Simulation summary

compound, symmetry, case, theory, remark, "equilibrium activation energy Q for diffusion via Zr vacancies in the Zr-rich limit, measured from its lowest-energy site [eV]", "activation energy for Zr-vacancy-mediated diffusion at equilibrium under N-rich conditions, referenced to the most stable site [eV]"
ZrN, Fm-3m, "dissolved Mo, rich limits set by the pure elements or spontaneous vacancies, ignoring other compounds", PBEsol on r²SCAN geometries, the same calculation in r2SCAN missed its lab check, 6.91, 3.94